{"formula": "Al2CuAg", "sg": "P2/m, No. 10", "case": "Ge replacing Al (next to 2 Ag, 6 Al and 4 Cu), with 25% germanium and +2.4% equibiaxial strain parallel to (001) in the ordered crystal's frame", "xc": "r2SCAN meta-GGA", "density of electronic states g(E) within roughly 0.4 eV on either side of the Fermi level [states/eV per atom]": 0.315}
{"formula": "SnGe4C", "sg": "P3m1, No. 156", "case": "(11-20) face, film 7.8 angstroms in thickness", "xc": "PET-MAD-S 1.6 (machine-learned potential)", "E_surf [J m⁻²]": 0.46}